Calculated properties

| Crystal | Space group | Case | Method | Remark | Substitutional energy [eV] |
|---|---|---|---|---|---|
| RuO$_{2}$ | Pa$\bar{3}$ | hafnium incorporated on the ruthenium sublattice, sublattice concentration 1/8 | BEEF-vdW | doubtful: it includes the strain energy of another functional's geometry | -6.2 |